crystal; symmetry; case; functional; energy relative to the P1 order with 100% unlike pairs [meV/atom]
MgGaAlSe2TeS; P1; P1 order with 67% unlike pairs; DFT-PBEsol; 1.234